According to r2SCAN+rVV10, the band of the O-H stretch of weakly hydrogen-bonded OH bonded to Ga (one mode per cell) at the reacting site before the step O-H* + Si2Cl6 → O-Si(SiCl3)Cl2* + HCl (SiCl3 = trichlorosilyl) on amorphous InGaZnO4 with 6.9 OH per nm² (1.2 nm² cell) (remark: not checked against measurements; one small patch, and a learned potential made the glass) has a per-cell infrared absorption intensity for light polarized normal to the surface of 1.0 km/mol.
According to r2SCAN+rVV10, the band of the Si-O stretch of OH bonded to Si (mixed with the motion of the slab's own bonds; bend of OH bonded to Si; 7 modes per cell) at the reacting site before the step Hf-O-H* + HfCl4 → Hf-O-HfCl3* + HCl (earlier: HfCl4 binds at O-H and loses Cl as HCl, then H2O replaces the grafted group's Cl with OH, releasing HCl (three times)) on (101)-oriented alpha-cristobalite SiO2 with 4.9 Q3 Si-OH surface sites per nm² (computational cell 1.6 nm² in area) (remark: not checked against measurements) has a per-cell infrared absorption intensity for light polarized normal to the surface of 430 km/mol.